formula, system, functional, remark, result
Al(N(CH3)2)2Cp adsorbed on Al/Cu-terminated η2-CuAl(001) (axes b < c < a), -, rev-vdW-DF2, "an adsorbate's ring lies on the surface, and has nearly left its metal", shortest bond from adsorbate Al to surface Cu 2.38 Å; shortest bond from adsorbate Al to surface Al 2.82 Å; shortest bond from adsorbate N to surface Al 2.06 Å; shortest bond from adsorbate C to surface Al 2.10 Å; Al-N bond length within the adsorbate 1.99 Å; longest C-N bond length within the adsorbate 1.49 Å
AlH3(N(CH3)3) adsorbed on Al-terminated θ-CuAl2(001) precovered with 0.5 iPr-amd per nm², "1.83 nm² cell, iPr-amd: N,N'-diisopropylacetamidinate", rev-vdW-DF2, -, shortest bond from adsorbate Al to surface Cu 2.57 Å; shortest bond from adsorbate Al to surface Al 2.67 Å; shortest bond from adsorbate H to surface Al 1.74 Å; Al-N bond length within the adsorbate 2.12 Å; C-N bond length within the adsorbate 1.48 Å; longest Al-H bond length within the adsorbate 1.82 Å